Relaxed structures from a DFT study of an extra O atom in amorphous W39Si23N38

They can include metastable forms, forms that only their symmetry keeps from distorting, and reference structures, such as a clean host or a free molecule. Many lattices were held, and may come from another functional. Learned potentials proposed many of the starting structures, and made any amorphous part.

A cell of the glass with one added O atom (43 N, 1 O, 26 Si and 43 W atoms), relaxed in r2SCAN:
113
Lattice="11.3991 0.0423 -0.0465 0.0418 11.1992 0.0056 -0.0466 0.0056 10.9715" pbc="T T T"
Si 1.699 9.846 0.106
Si 5.377 6.205 0.155
N 6.686 5.161 0.363
W 4.216 8.73 0.522
W 0.238 5.881 0.569
O 11.321 3.78 0.701
N 2.242 5.042 0.728
N 5.317 0.692 0.762
Si 5.765 2.354 0.824
N 9.359 5.418 0.971
W 3.308 0.607 1.095
N 1.702 2.005 1.158
Si 8.053 8.859 1.183
N 7.178 10.287 1.175
N 4.175 2.893 1.279
W 2.475 7.126 1.412
Si 2.586 3.495 1.47
Si 7.775 5.816 1.511
N 10.804 0.54 1.577
N 4.635 6.717 1.628
N 7.337 7.457 1.833
N 9.684 9.198 1.825
Si 10.266 4.272 1.922
Si 0.774 1.161 2.42
N 6.412 2.335 2.428
W 11.128 7.699 2.381
N 5.14 9.316 2.374
Si 9.804 10.794 2.531
N 2.114 0.107 2.748
W 6.058 0.056 2.716
N 9.496 3.046 2.691
N 0.038 5.326 2.686
N 1.516 8.353 2.678
Si 5.927 6.874 2.847
N 6.915 5.38 2.991
W 3.162 9.523 2.956
N 8.32 0.584 3.08
Si 7.984 2.352 3.054
N 2.525 3.78 3.182
W 4.442 2.726 3.475
Si 1.57 5.231 3.632
N 0.29 1.827 3.97
W 3.594 0.649 4.176
Si 9.316 7.605 4.182
N 10.226 10.465 4.19
W 6.019 9.355 4.284
Si 7.79 4.971 4.374
N 7.818 8.487 4.422
N 5.266 7.105 4.521
N 8.046 3.24 4.583
N 9.166 5.945 4.605
W 1.671 7.555 4.605
Si 8.702 0.083 4.767
W 10.021 2.704 4.819
Si 3.915 8.23 5.024
N 5.623 2.714 5.07
W 1.77 2.878 5.089
Si 1.942 10.038 5.246
W 11.061 8.892 5.458
W 11.329 0.453 5.57
W 6.071 0.713 5.735
N 6.864 5.191 5.764
N 10.602 4.092 5.875
Si 5.446 6.089 5.95
N 4.168 0.625 6.101
N 6.222 9.877 6.131
N 4.175 4.943 6.234
W 2.233 5.106 6.245
W 8.074 9.028 6.346
W 4.131 2.764 6.416
W 10.046 5.989 6.422
W 6.976 3.178 6.523
N 0.872 1.919 6.717
W 8.607 1.079 6.938
W 2.41 0.573 7.03
Si 0.972 7.186 7.055
N 8.445 7.3 7.143
Si 10.059 10.277 7.143
W 2.818 8.799 7.227
W 9.711 3.605 7.654
W 7.635 5.502 7.749
N 5.707 6.507 7.657
N 4.625 9.209 8.046
W 1.663 3.222 8.096
W 6.306 10.21 8.066
W 11.096 1.197 8.222
W 4.934 4.503 8.179
W 10.181 7.903 8.216
W 6.05 1.745 8.52
W 0.748 9.975 8.61
W 0.466 5.403 8.673
Si 3.659 1.957 8.963
W 4.231 7.422 8.981
W 7.461 7.917 9.028
W 9.018 10.346 9.283
W 3.638 10.353 9.447
W 8.523 1.671 9.487
N 7.094 0.132 9.63
W 9.382 5.38 9.652
W 1.637 7.674 9.665
N 9.563 3.366 9.837
Si 6.916 4.303 9.857
N 10.813 6.968 9.91
Si 11.318 3.275 10.013
Si 2.586 5.329 9.989
N 4.323 5.41 9.978
W 1.599 1.096 10.115
N 5.853 7.689 10.3
N 6.774 2.655 10.436
N 8.564 8.607 10.548
Si 10.788 0.154 10.78
Si 6.046 10.652 10.824
W 10.697 8.781 10.896

A cell of the glass after its guest was taken out (43 N, 26 Si and 43 W atoms), relaxed in r2SCAN:
112
Lattice="11.3991 0.0423 -0.0465 0.0418 11.1992 0.0056 -0.0466 0.0056 10.9715" pbc="T T T"
Si 5.369 6.213 0.143
Si 1.698 9.851 0.103
N 6.665 5.16 0.361
W 0.198 5.801 0.515
W 4.211 8.737 0.511
N 2.209 5.006 0.722
N 5.312 0.688 0.769
Si 5.766 2.348 0.823
N 9.334 5.401 0.954
W 3.291 0.657 1.1
N 1.631 2.067 1.195
Si 8.054 8.851 1.181
N 7.183 10.285 1.176
N 4.157 2.858 1.276
W 2.444 7.115 1.356
Si 2.585 3.501 1.495
Si 7.756 5.809 1.504
N 10.803 0.514 1.591
N 4.616 6.718 1.611
N 7.325 7.453 1.825
N 9.688 9.171 1.83
Si 10.293 4.302 1.893
Si 0.755 1.161 2.44
N 6.425 2.34 2.42
W 11.123 7.66 2.392
N 5.129 9.323 2.367
Si 9.802 10.771 2.538
N 9.544 3.038 2.636
N 2.108 0.113 2.737
W 6.072 0.062 2.711
N 0.041 5.324 2.704
N 1.512 8.327 2.66
Si 5.91 6.872 2.835
W 3.147 9.521 2.937
Si 8.015 2.356 3.011
N 6.899 5.377 2.985
N 8.326 0.587 3.073
N 2.551 3.79 3.2
W 4.444 2.716 3.484
Si 1.584 5.231 3.655
N 0.291 1.823 3.987
W 3.599 0.627 4.173
Si 9.308 7.614 4.198
N 10.21 10.468 4.202
W 6.01 9.36 4.278
Si 7.786 4.982 4.361
N 7.809 8.499 4.408
N 8.075 3.251 4.538
N 5.264 7.111 4.511
N 9.155 5.956 4.609
W 1.666 7.556 4.592
Si 8.682 0.085 4.771
W 10.033 2.713 4.816
Si 3.903 8.229 5.014
N 5.63 2.72 5.071
W 1.773 2.901 5.11
Si 1.932 10.043 5.23
W 11.05 8.9 5.458
W 11.323 0.453 5.58
W 6.071 0.717 5.739
N 6.866 5.19 5.755
N 10.64 4.085 5.853
Si 5.453 6.094 5.942
N 4.166 0.638 6.099
N 6.204 9.882 6.127
N 4.189 4.945 6.235
W 2.252 5.12 6.255
W 8.056 9.049 6.339
W 4.142 2.775 6.428
W 6.998 3.173 6.501
W 9.99 5.939 6.456
N 0.883 1.905 6.718
W 8.618 1.111 6.942
W 2.411 0.564 7.029
Si 0.948 7.187 7.029
N 8.421 7.323 7.133
W 2.804 8.814 7.217
Si 10.05 10.282 7.151
N 5.714 6.516 7.646
W 9.882 3.596 7.735
W 7.636 5.507 7.742
N 4.609 9.231 8.042
W 1.668 3.212 8.099
W 6.294 10.22 8.065
W 11.112 1.179 8.234
W 4.952 4.512 8.185
W 10.162 7.883 8.213
W 6.075 1.761 8.516
W 0.743 9.96 8.62
W 0.484 5.41 8.654
Si 3.671 1.924 8.964
W 4.233 7.441 8.972
W 7.464 7.935 9.016
W 9.022 10.356 9.299
W 3.626 10.368 9.45
W 8.539 1.67 9.52
N 7.091 0.136 9.631
W 9.364 5.341 9.655
W 1.67 7.654 9.661
N 9.624 3.32 9.906
Si 6.915 4.302 9.858
N 10.765 6.938 9.895
Si 2.586 5.301 9.985
N 4.317 5.411 9.97
W 1.576 1.141 10.139
Si -0.009 3.357 10.187
N 5.852 7.697 10.294
N 6.784 2.653 10.446
N 8.567 8.608 10.547
Si 10.791 0.148 10.793
Si 6.045 10.653 10.828
W 10.704 8.748 10.899

A cell of the glass with one added O atom (43 N, 1 O, 26 Si and 43 W atoms), relaxed in r2SCAN:
113
Lattice="10.983 -0.0998 -0.0134 -0.0994 11.2398 -0.0013 -0.0116 -0.0006 11.3165" pbc="T T T"
Si 3.549 7.272 0.129
W 7.059 7.408 0.062
Si 6.726 0.106 0.185
N 5.977 3.749 0.151
N 10.711 6.422 0.238
N 3.593 5.538 0.258
Si 9.64 7.784 0.416
N 8.551 11.124 0.611
N 2.089 7.99 0.705
N 3.559 10.262 0.824
Si 7.598 4.228 0.873
Si 2.288 4.679 0.921
N 5.016 7.774 0.904
W 8.692 2.012 1.028
N 10.113 3.587 0.979
W 5.546 5.633 1.073
W 2.983 0.901 1.256
W 5.346 2.141 1.314
N 2.385 3.019 1.26
Si 10.206 10.972 1.394
Si 0.813 7.083 1.534
N 7.143 8.759 1.555
W 0.485 2.162 1.797
N 1.562 5.618 2.142
W 5.041 10.809 2.143
W 2.489 9.431 2.297
W 8.256 7.409 2.528
W 7.744 10.388 2.531
W 10.598 8.85 2.743
N 8.474 1.27 2.993
W 9.411 3.348 3.043
N 5.216 5.996 2.975
W 5.655 8.385 2.971
Si 1.422 0.145 3.05
W 7.082 5.143 3.214
N 9.162 5.479 3.24
W 6.549 1.735 3.455
N 0.451 3.495 3.508
N 3.561 8.172 3.554
Si 1.401 4.929 3.728
W 10.097 0.313 3.934
W 3.663 0.975 4.03
N 7.736 3.471 4.236
Si 10.079 6.648 4.194
N 2.958 4.621 4.432
W 4.035 6.247 4.507
Si 6.147 10.633 4.507
N 10.391 9.624 4.637
W 0.992 1.973 4.736
N 0.597 6.075 4.69
W 1.789 7.748 4.651
W 8.383 9.353 4.78
N 5.107 2.165 4.859
Si 7.133 7.058 4.897
W 3.816 9.808 4.858
N 8.919 7.215 5.47
N 8.851 -0.032 5.582
W 1.094 10.161 5.599
W 4.178 3.652 5.725
Si 7.868 3.755 5.905
N 0.971 8.232 6.322
W 6.004 8.803 6.261
N 6.22 4.131 6.365
Si 2.674 0.71 6.452
W 5.454 6.043 6.507
Si 7.765 0.822 6.64
Si 3.648 7.836 6.626
W 5.263 0.907 6.654
N 8.467 2.387 6.772
N 9.021 4.791 6.751
Si 0.572 2.974 6.903
W 10.368 0.636 7.058
Si 8.869 6.477 7.067
N 0.044 10.249 7.438
W 4.006 10.13 7.699
Si 0.166 8.551 7.78
W 2.847 2.753 7.876
N 7.132 8.991 7.902
W 5.658 3.237 8.045
Si 3.587 5.123 7.972
N 8.617 0.108 8.095
Si 9.17 3.585 8.065
N 9.846 7.447 8.091
N 7.515 6.539 8.216
N 6.174 1.369 8.589
N 2.11 6.031 8.582
Si 2.558 7.707 8.718
W 5.693 7.746 8.807
W 1.455 10.999 8.826
N 7.574 3.809 8.902
W 6.582 10.634 8.901
Si 1.226 4.604 9.106
N 1.246 8.769 9.139
W 10.804 2.06 9.179
N 10.414 4.4 9.345
W 8.376 8.29 9.279
Si 7.383 5.394 9.523
N 3.299 10.536 9.537
W 4.358 1.105 9.587
W 9.283 11.131 9.85
N 3.84 7.867 9.867
W 4.451 4.017 10.129
N 5.898 6.055 10.148
N 8.982 1.849 10.213
W 6.907 2.3 10.296
N 9.799 9.081 10.392
W 2.29 2.511 10.558
W 4.754 9.683 10.607
O 1.32 4.593 10.853
Si 10.103 4.881 11.047
N 8.348 5.331 10.999
Si 0.831 0.603 11.063
W 0.664 9.44 11.123

A cell of the glass after its guest was taken out (43 N, 26 Si and 43 W atoms), relaxed in r2SCAN:
112
Lattice="10.983 -0.0998 -0.0134 -0.0994 11.2398 -0.0013 -0.0116 -0.0006 11.3165" pbc="T T T"
N 5.978 3.77 0.03
W 7.089 7.345 0.126
Si 6.746 0.095 0.181
Si 3.625 7.279 0.231
N 10.747 6.416 0.318
Si 9.726 7.831 0.449
N 8.547 11.143 0.628
N 2.132 7.997 0.732
Si 7.524 4.221 0.863
N 5.152 7.798 0.909
N 3.598 10.193 0.901
W 8.676 2.043 1.047
W 5.216 5.479 0.974
N 10.095 3.627 1.058
Si 2.822 4.685 1.087
W 2.912 0.799 1.221
W 5.289 2.195 1.233
N 2.405 2.952 1.288
Si 10.204 11.009 1.406
Si 0.907 7.036 1.548
N 7.208 8.723 1.614
W 0.49 2.207 1.821
N 1.711 5.593 2.13
W 5.059 10.836 2.175
W 2.453 9.411 2.359
W 7.753 10.412 2.546
W 8.397 7.461 2.561
W 10.676 8.893 2.767
N 5.214 6.016 2.933
N 8.458 1.295 3
W 5.723 8.399 3.036
Si 1.391 0.178 3.067
W 9.412 3.39 3.076
W 7.073 5.229 3.07
N 9.188 5.507 3.249
W 6.512 1.74 3.382
N 0.458 3.513 3.518
N 3.642 8.167 3.563
Si 1.436 4.93 3.7
W 10.084 0.338 3.956
W 3.622 0.954 4.034
N 7.661 3.555 4.152
Si 10.106 6.629 4.254
N 2.98 4.605 4.417
W 4.062 6.222 4.492
Si 6.177 10.647 4.538
N 10.395 9.647 4.643
N 0.641 6.075 4.677
W 1.846 7.745 4.673
W 0.986 2.002 4.785
N 5.105 2.129 4.814
W 8.4 9.35 4.789
Si 7.142 7.061 4.902
W 3.84 9.812 4.862
N 8.922 7.202 5.497
N 8.869 -0.029 5.604
W 1.125 10.16 5.554
W 4.168 3.602 5.679
Si 7.818 3.803 5.822
N 6.189 4.124 6.316
N 0.972 8.249 6.313
W 6.04 8.816 6.278
Si 2.689 0.685 6.452
W 5.458 6.044 6.511
Si 7.744 0.803 6.616
W 5.268 0.864 6.63
Si 3.69 7.838 6.607
N 8.399 2.394 6.667
N 8.967 4.793 6.754
Si 0.572 3.003 6.941
W 10.368 0.65 7.067
Si 8.853 6.488 7.117
N 0.08 10.28 7.418
W 3.988 10.088 7.718
W 2.887 2.714 7.844
Si 0.168 8.566 7.784
Si 9.031 3.451 7.943
Si 3.536 5.124 7.856
N 7.151 8.982 7.925
W 5.609 3.23 7.987
N 8.618 0.155 8.1
N 9.831 7.487 8.114
N 7.503 6.541 8.268
N 2.099 6.094 8.403
N 6.149 1.359 8.563
Si 2.587 7.735 8.729
W 5.685 7.759 8.833
W 1.462 11.038 8.833
N 7.529 3.793 8.887
W 6.594 10.621 8.906
N 1.257 8.79 9.146
W 10.809 2.255 9.211
Si 1.4 4.757 9.315
W 8.354 8.311 9.379
Si 7.34 5.373 9.536
W 4.361 1.053 9.586
N 3.291 10.508 9.568
N 10.713 4.443 9.668
W 9.396 -0.04 9.849
N 3.844 7.83 9.918
W 4.374 4.002 10.095
N 8.994 1.9 10.249
N 5.863 6.07 10.189
W 6.885 2.279 10.267
N 9.838 9.103 10.427
W 2.345 2.524 10.573
W 4.751 9.675 10.634
N 2.365 4.709 10.722
Si 0.775 0.687 11.04
N 8.306 5.34 11.018
W 0.721 9.506 11.132
Si 10.054 4.924 11.162

A cell of the glass after its guest was taken out (43 N, 26 Si and 43 W atoms), relaxed in r2SCAN:
112
Lattice="10.983 -0.0998 -0.0134 -0.0994 11.2398 -0.0013 -0.0116 -0.0006 11.3165" pbc="T T T"
N 5.914 3.77 0.137
W 7.088 7.425 0.056
Si 6.716 0.116 0.185
Si 3.548 7.291 0.153
N 3.569 5.561 0.264
N 10.729 6.424 0.267
Si 9.693 7.828 0.429
N 8.537 11.15 0.616
N 2.079 7.996 0.719
Si 7.555 4.22 0.864
Si 2.345 4.516 0.877
N 5.04 7.768 0.911
N 3.588 10.151 0.91
W 8.673 2.042 1.036
N 10.087 3.628 1.048
W 5.536 5.655 1.053
W 2.885 0.756 1.172
W 5.253 2.126 1.255
N 2.707 2.89 1.355
Si 10.197 11.007 1.393
Si 0.846 7.039 1.539
N 7.173 8.775 1.529
W 0.502 2.199 1.803
N 1.575 5.521 2.072
W 5.044 10.822 2.164
W 2.384 9.397 2.359
W 8.258 7.397 2.514
W 7.739 10.391 2.532
W 10.617 8.873 2.752
N 8.44 1.274 2.971
N 5.19 5.939 2.96
W 5.705 8.378 2.951
Si 1.374 0.184 3.053
W 9.413 3.35 3.074
W 7.074 5.153 3.184
N 9.173 5.471 3.243
W 6.499 1.737 3.395
N 0.453 3.484 3.511
N 3.617 8.148 3.523
Si 1.418 4.909 3.69
W 10.062 0.336 3.941
W 3.603 0.916 4.035
N 7.693 3.472 4.198
Si 10.094 6.646 4.175
N 2.965 4.612 4.411
W 4.049 6.245 4.492
Si 6.17 10.641 4.522
N 0.628 6.08 4.633
N 10.378 9.636 4.634
W 1.832 7.745 4.66
W 0.966 1.984 4.788
N 5.064 2.141 4.809
W 8.392 9.335 4.776
W 3.856 9.765 4.842
Si 7.147 7.045 4.897
N 8.938 7.193 5.469
W 1.113 10.162 5.528
N 8.853 -0.042 5.593
W 4.165 3.634 5.693
Si 7.822 3.771 5.853
N 6.189 4.119 6.332
N 0.968 8.25 6.302
W 6.016 8.798 6.26
Si 2.675 0.683 6.452
W 5.459 6.038 6.519
Si 7.736 0.787 6.619
W 5.25 0.891 6.63
Si 3.653 7.815 6.642
N 8.396 2.374 6.71
N 8.986 4.767 6.752
Si 0.561 3.026 6.932
W 10.364 0.658 7.067
Si 8.881 6.466 7.07
N 0.076 10.287 7.417
W 4.006 10.12 7.705
W 2.869 2.72 7.833
Si 0.182 8.578 7.769
Si 3.571 5.119 7.923
N 7.136 9.013 7.912
W 5.606 3.252 8.024
Si 9.036 3.454 7.974
N 8.614 0.142 8.095
N 9.857 7.465 8.08
N 7.527 6.55 8.213
N 6.151 1.387 8.565
N 2.155 6.015 8.668
Si 2.565 7.71 8.748
W 5.703 7.772 8.82
W 1.464 11.032 8.83
N 7.522 3.808 8.891
W 6.591 10.66 8.9
N 1.249 8.788 9.141
W 10.776 2.185 9.209
Si 1.375 4.552 9.274
W 8.404 8.309 9.274
Si 7.372 5.4 9.51
N 3.303 10.53 9.548
W 4.368 1.083 9.575
N 10.666 4.416 9.618
W 9.374 -0.074 9.85
N 3.848 7.886 9.892
W 4.392 4.032 10.119
N 5.905 6.089 10.147
N 8.954 1.881 10.231
W 6.857 2.316 10.3
N 9.818 9.116 10.397
W 2.299 2.581 10.556
W 4.757 9.703 10.63
Si 0.77 0.698 11.035
N 8.326 5.337 10.992
Si 10.054 4.913 11.132
W 0.7 9.515 11.132

A cell of the glass after its guest was taken out (43 N, 26 Si and 43 W atoms), relaxed in r2SCAN:
112
Lattice="10.983 -0.0998 -0.0134 -0.0994 11.2398 -0.0013 -0.0116 -0.0006 11.3165" pbc="T T T"
W 7.101 7.393 0.124
Si 6.81 0.046 0.169
Si 3.794 7.301 0.356
N 8.549 11.116 0.648
N 10.486 6.306 0.714
N 2.113 7.862 0.695
N 3.362 10.263 0.759
Si 7.506 4.202 0.885
N 5.12 8.386 0.944
W 5.206 5.287 1.018
W 8.651 2.026 1.11
N 10.09 3.55 1.12
Si 2.803 4.636 1.127
W 5.37 2.113 1.241
W 2.965 0.887 1.347
N 2.279 2.94 1.251
Si 10.226 10.903 1.407
Si 0.905 6.986 1.635
N 7.423 8.415 1.797
W 0.477 2.133 1.87
W 5.098 10.546 1.916
N 1.706 5.558 2.175
W 8.986 7.213 2.175
W 2.457 9.338 2.264
W 7.818 10.233 2.549
N 5.308 6.146 2.859
N 8.482 1.255 3.045
W 7.174 5.338 3.048
W 10.843 8.911 2.979
W 9.463 3.357 3.132
W 5.796 8.258 3.128
Si 1.462 0.118 3.162
W 6.552 1.73 3.413
N 9.292 5.475 3.37
N 0.528 3.474 3.546
N 3.528 8.142 3.561
Si 1.475 4.908 3.75
W 3.941 0.924 3.784
W 10.08 0.298 3.963
N 7.66 3.6 4.107
N 3.061 4.698 4.401
Si 10.115 6.62 4.395
Si 6.118 10.635 4.371
W 4.175 6.35 4.549
N 5.123 2.259 4.767
N 0.666 6.027 4.777
W 1.799 7.698 4.782
W 8.357 9.374 4.838
N 10.324 9.641 4.787
W 3.804 9.786 4.792
W 0.955 1.978 4.858
Si 7.108 7.02 4.984
N 8.873 7.25 5.528
N 8.82 0.005 5.569
W 1.094 10.119 5.592
W 4.207 3.712 5.658
Si 7.807 3.871 5.782
Si 2.75 0.688 6.196
W 5.97 8.878 6.239
N 6.192 4.166 6.318
N 0.932 8.205 6.386
Si 7.685 0.891 6.516
W 5.22 0.949 6.575
N 8.4 2.453 6.594
W 5.469 6.065 6.636
N 8.947 4.848 6.745
Si 3.696 7.859 6.685
Si 0.503 3.069 6.946
W 10.304 0.676 7.094
Si 8.813 6.53 7.15
N 0.063 10.33 7.466
W 3.902 10.168 7.658
W 2.809 2.689 7.768
Si 0.132 8.607 7.843
N 7.105 8.998 7.841
Si 8.999 3.478 7.903
Si 3.489 5.079 7.86
N 8.505 0.223 7.994
W 5.583 3.252 7.975
N 9.793 7.534 8.111
N 7.455 6.546 8.301
N 6.118 1.373 8.507
N 2.106 6.089 8.451
Si 2.606 7.722 8.799
W 6.527 10.633 8.809
W 1.478 11.073 8.827
N 7.5 3.79 8.855
W 5.659 7.782 8.854
W 10.765 2.266 9.201
N 1.271 8.794 9.154
Si 1.408 4.758 9.36
W 8.282 8.349 9.386
W 4.331 1.084 9.531
N 3.255 10.532 9.531
Si 7.299 5.352 9.558
W 9.122 0.051 9.813
N 10.743 4.496 9.763
N 3.861 7.857 9.991
W 4.357 3.931 10.095
N 9.82 9.532 10.123
W 6.898 2.239 10.219
N 9.011 1.988 10.32
N 5.848 6.058 10.276
W 2.297 2.501 10.549
W 4.725 9.727 10.598
N 2.395 4.69 10.744
Si 0.762 0.635 11.037
N 8.283 5.275 11.005
W 0.741 9.402 11.138
Si 10.005 4.837 11.246
Si 9.855 7.811 11.229
N 5.981 3.674 11.297

A cell of the glass with one added O atom (43 N, 1 O, 26 Si and 43 W atoms), relaxed in r2SCAN:
113
Lattice="10.983 -0.0998 -0.0134 -0.0994 11.2398 -0.0013 -0.0116 -0.0006 11.3165" pbc="T T T"
Si 6.787 0.052 0.162
W 7.006 7.374 0.194
Si 3.799 7.268 0.302
N 10.734 6.399 0.438
Si 9.717 7.834 0.512
N 2.165 7.916 0.595
N 8.566 11.126 0.643
N 3.453 10.275 0.81
Si 7.541 4.2 0.902
N 5.114 8.3 0.878
W 8.672 2.021 1.08
N 10.092 3.595 1.091
Si 2.875 4.512 1.074
W 5.212 5.256 1.054
W 5.335 2.169 1.249
N 2.322 2.864 1.247
W 2.899 0.855 1.361
Si 1.129 6.801 1.419
Si 10.208 11.024 1.438
N 7.235 8.718 1.677
W 0.46 2.149 1.852
W 5.039 10.674 1.975
N 1.764 5.392 2.081
W 2.363 9.358 2.268
W 8.417 7.466 2.612
W 7.753 10.427 2.564
N 1.09 7.81 2.822
N 5.269 6.109 2.893
W 10.567 9.04 2.906
N 8.465 1.297 3.056
W 9.432 3.355 3.104
W 7.121 5.219 3.102
W 5.764 8.377 3.119
Si 1.391 0.128 3.169
N 9.212 5.478 3.311
W 6.513 1.737 3.423
N 3.689 8.198 3.495
N 0.49 3.494 3.558
Si 1.465 4.893 3.686
W 3.87 0.922 3.846
W 10.052 0.35 4.031
N 7.676 3.533 4.178
Si 10.034 6.6 4.344
N 2.969 4.753 4.49
W 4.138 6.347 4.542
Si 6.099 10.676 4.458
O 0.562 5.989 4.618
W 1.887 7.885 4.663
W 0.961 1.985 4.831
N 5.099 2.249 4.793
W 8.321 9.384 4.849
N 10.294 9.666 4.785
W 3.796 9.806 4.846
Si 7.101 7.053 4.942
N 8.803 -0.01 5.643
N 8.889 7.2 5.574
W 4.202 3.708 5.68
W 1.025 10.107 5.695
Si 7.838 3.795 5.846
Si 2.703 0.654 6.289
N 6.214 4.138 6.337
N 0.885 8.125 6.324
W 6.005 8.869 6.276
W 5.233 0.901 6.59
W 5.494 6.044 6.583
Si 7.701 0.835 6.654
N 8.415 2.398 6.708
Si 3.727 7.833 6.677
N 8.982 4.789 6.785
Si 0.548 2.995 6.972
W 10.338 0.629 7.106
Si 8.816 6.466 7.183
N -0.029 10.203 7.498
W 3.946 10.125 7.69
W 2.869 2.671 7.795
Si 0.123 8.482 7.812
Si 3.553 5.068 7.902
N 7.149 8.938 7.92
W 5.631 3.206 7.981
Si 9.039 3.454 7.984
N 8.59 0.159 8.133
N 9.798 7.416 8.206
N 7.441 6.5 8.306
N 2.116 6.052 8.43
N 6.151 1.336 8.57
Si 2.611 7.681 8.775
W 5.652 7.736 8.824
W 1.417 10.991 8.801
N 7.536 3.783 8.915
W 6.575 10.585 8.874
N 1.268 8.737 9.129
W 10.801 2.21 9.233
Si 1.407 4.712 9.329
W 8.28 8.267 9.429
N 3.256 10.515 9.534
W 4.349 1.052 9.554
Si 7.312 5.35 9.604
N 10.724 4.429 9.719
W 9.378 -0.063 9.879
N 3.877 7.818 9.944
W 4.385 3.936 10.093
N 9.006 1.878 10.279
W 6.906 2.231 10.26
N 5.829 6.025 10.281
W 2.327 2.459 10.526
N 9.804 9.042 10.454
W 4.731 9.69 10.603
N 2.393 4.648 10.719
Si 0.796 0.595 11.055
N 8.315 5.321 11.059
W 0.707 9.419 11.063
Si 10.05 4.899 11.209
N 6.022 3.692 11.301

A cell of the glass after its guest was taken out (43 N, 26 Si and 43 W atoms), relaxed in r2SCAN:
112
Lattice="10.983 -0.0998 -0.0134 -0.0994 11.2398 -0.0013 -0.0116 -0.0006 11.3165" pbc="T T T"
N 6.049 3.671 -0.008
Si 6.812 0.047 0.171
W 6.995 7.365 0.211
Si 3.812 7.262 0.295
N 10.728 6.416 0.372
Si 9.675 7.819 0.502
N 2.178 7.903 0.562
N 8.584 11.139 0.665
N 3.421 10.248 0.803
Si 7.564 4.206 0.927
N 5.107 8.316 0.881
W 8.706 2.043 1.099
N 10.109 3.628 1.09
Si 2.896 4.488 1.056
W 5.237 5.247 1.053
W 5.346 2.142 1.249
N 2.35 2.841 1.237
Si 1.138 6.764 1.335
W 2.908 0.838 1.379
Si 10.225 11.038 1.471
N 7.238 8.708 1.695
W 0.483 2.192 1.892
W 5.056 10.632 1.938
N 1.794 5.38 2.018
W 2.359 9.326 2.26
W 8.434 7.481 2.647
W 7.765 10.42 2.578
N 1.003 7.771 2.71
N 5.274 6.109 2.886
W 10.579 9.044 2.963
N 8.493 1.31 3.058
W 9.489 3.476 3.11
W 7.152 5.269 3.113
W 5.743 8.362 3.128
Si 1.429 0.116 3.212
N 9.307 5.579 3.349
W 6.536 1.729 3.412
N 3.607 8.139 3.506
N 0.513 3.662 3.633
Si 1.567 5.117 3.725
W 3.911 0.898 3.826
W 10.083 0.388 4.049
N 7.715 3.571 4.168
N 3.093 4.598 4.385
Si 10.13 6.734 4.431
Si 6.057 10.646 4.435
W 4.07 6.315 4.505
W 1.649 7.658 4.607
W 0.975 2.062 4.775
N 5.124 2.237 4.78
N 10.287 9.703 4.823
W 3.708 9.765 4.814
W 8.316 9.408 4.874
Si 7.067 7.078 4.963
N 8.793 0.02 5.641
N 8.814 7.277 5.594
W 4.243 3.689 5.688
Si 7.841 3.824 5.841
W 1.019 10.052 5.754
Si 2.682 0.655 6.235
N 6.218 4.159 6.346
W 5.957 8.895 6.296
N 0.899 8.072 6.399
W 5.219 0.873 6.562
W 5.449 6.057 6.564
Si 3.633 7.83 6.628
Si 7.689 0.863 6.654
N 8.404 2.425 6.705
N 8.978 4.82 6.781
Si 0.545 2.962 6.962
W 10.333 0.596 7.104
Si 8.784 6.492 7.184
N -0.048 10.171 7.55
W 3.904 10.111 7.675
W 2.877 2.662 7.784
Si 3.548 5.061 7.894
Si 0.106 8.452 7.851
N 7.141 8.936 7.91
W 5.661 3.19 7.987
Si 9.049 3.474 7.973
N 8.583 0.161 8.133
N 9.77 7.402 8.238
N 7.416 6.503 8.315
N 2.117 6.038 8.439
N 6.167 1.327 8.572
Si 2.601 7.671 8.777
W 5.64 7.733 8.82
W 1.405 10.966 8.819
N 7.553 3.781 8.919
W 6.573 10.58 8.873
W 10.806 2.194 9.219
N 1.257 8.715 9.161
Si 1.417 4.689 9.317
W 8.261 8.268 9.439
W 4.35 1.047 9.532
N 3.248 10.513 9.528
Si 7.306 5.344 9.607
N 10.735 4.408 9.704
W 9.373 -0.064 9.882
N 3.882 7.812 9.934
W 4.41 3.92 10.082
N 9.023 1.88 10.297
W 6.925 2.217 10.262
N 5.821 6.005 10.288
W 2.334 2.442 10.515
N 9.792 9.049 10.473
W 4.723 9.693 10.595
N 2.416 4.618 10.7
Si 0.786 0.614 11.076
N 8.316 5.314 11.052
W 0.705 9.432 11.074
Si 10.049 4.905 11.178
